When the point defect Y_Ga^{×} in Y-Pd-Ga compound YPd8Ga4 (space group #12) (supercell size: 26 atoms) is calculated with HSE06, the density of states within about 0.4 eV of the Fermi energy is 0.301 states/eV per atom. We ran r2SCAN+rVV10 on a neutral K vacancy (site 1 of 2) in K3CoN6O12 (space group Fm-3) (44-atom cell) and found that its total magnetic moment per cell is 1 Bohr magnetons and its largest on-site spin moment is 0.080 Bohr magnetons. When the point defect Tl_Hg in MgHgZnSe3 (magnesium mercury zinc selenide) (space group #156) (substitution level 1/4) is calculated with r2SCAN+D3(BJ)-ATM (remark: doubtful: the moment doesn't fit the electron count, so bands are partly filled on this k-mesh), the total magnetic moment per cell is 0.778 Bohr magnetons and the largest on-site spin moment is 0.153 Bohr magnetons. We ran PET-OMat-S (machine-learned potential) on the (110) surface plane of Ir-Rh-Ni-Al compound IrRh2Ni2Al5 (space group #123) (4.2 Å thick film) and found that its surface energy γ is 1.72 J/m². When the (010) surface plane of CsZnInP2 (cesium zinc indium phosphide) (space group #12) (4.2 Å thick film) is calculated with HSE06, the electron affinity (EA) is 2.20 eV. We ran r²SCAN on the (0001) surface of Pt2Ga2Al (space group P-3m1) (10.3 Å film) and found that its density of states within about 0.2 eV of the Fermi energy is 0.187 states/eV per atom. When Ag12Sn2BiSb (silver tin bismuth antimonide) (space group #139) is calculated with PET-OMAD-S (machine-learned potential), the arithmetic mean of the Voigt and Reuss shear moduli is 24.95 GPa, the modulus of elasticity (Hill average) is 68.56 GPa, the highest phonon frequency at q = 0 for the cell used in the calculation is 152.2 1/cm, the ΔE_mix vs. P4/mmm Ag6SnSb and P4/mmm Ag6SnBi is 1.381 meV per atom, the Poisson's ratio νH in the Hill approximation is 0.374 and the isotropic aggregate VP is 3.454 km s⁻¹. We ran PBEsol on the (001) surface plane of Zr2ZnC (zirconium zinc carbide) (space group #63) (9.1 Å thick film) and found that its surface energy γ is 1.78 J/m². When MgIn2SiO6 (space group I4/m) is calculated with PBEsol, the ΔEf is -2.08 eV atom⁻¹. When the point defect H_i^{×} in In5AlN2As4 (space group #156) (supercell size: 36 atoms) is calculated with LDA, the density of states within about 0.4 eV of the Fermi energy is 0.128 states/eV per atom. We ran PBEsol on the (100) surface of BaIrSnGe (space group P4/nmm) (6.3 Å film) and found that its work function is 2.83 eV. We ran PBEsol on Ba3SrV2O8 (barium strontium vanadium oxide) (space group #38) and found that its ΔEf is -2.83 eV atom⁻¹. When the point defect Vac_Zr^{×} (12-fold site) in Zr-Fe-Zn compound Zr6FeZn (space group #12) (vs. pure elements, 32 atoms/cell) is calculated with r²SCAN, the defect formation enthalpy ΔHf is 2.72 eV. When the (001) surface of Ta3Au2 (space group I4/mmm) (7.6 Å film) is calculated with HSE06 (remark: doubtful: it includes the strain energy of another functional's geometry), the surface energy γ is 1.90 J/m². We ran LDA on La substituting for Ca (site 2 of 2) in Ca3As2P (space group P-62m) (1 in 18) (remark: doubtful: it includes the strain energy of another functional's geometry) and found that its substitutional energy is -0.30 eV. We ran HSE06 on TaNb2Ge6 (tantalum niobium germanide) (space group #21) and found that its density of states within about 0.4 eV of the Fermi energy is 0.284 states/eV per atom.